HLE16 gives tetragonal Ra$_{2}$TeF$_{2}$ (I4/mmm) (remark: doubtful) a conduction-band effective mass of 0.82 m_0. DFT (r2SCAN) predicts that an orthorhombic Ga$_{3}$PAs$_{2}$(110) slab (Cmc2$_{1}$) (film thickness 11.6 Å) has an ionization potential of 5.34 eV. HISS gives a monoclinic Au$_{6}$HfMg$_{5}$(100) slab (C2/m) (film thickness 13.9 Å) a near-Fermi-level density of states (DOS, window half-width ≈ 0.2 eV) of 0.292 states/eV per atom. rVV10 predicts that a nanosheet of monoclinic CoC$_{4}$N$_{2}$H$_{8}$O$_{4}$ (C2/m) (2-layer slab) has a largest single-site spin moment (m$_{max}$) of 2.567 μ_B.